| crystal | case | functional | remark | vertical transition level relative to the valence band maximum of Al₀.₂₅Ga₀.₇₅N, q = 0 → -1 [eV] | reorganization energy in the final charge state, q = 0 → -1 [eV] | ΔQ between the relaxed geometries of charge states 0 and -1 [amu^½ Å] |
|---|---|---|---|---|---|---|
| near-interface H_i at the Al₀.₂₅Ga₀.₇₅N(0001)/Al₂O₃ interface | depth 2.1 Å in amorphous Al₂O₃ from interface 2 (N-polar (000-1) Al₀.₂₅Ga₀.₇₅N/a-Al₂O₃), q = +1: bonded to 1 O, q = -1: bonded to 2 Al | HSE | one site in one model; a metastable level; its depth differs with its charge; this method missed its lab check; includes rebonding | 3.59 | 2.29 | 9.3 |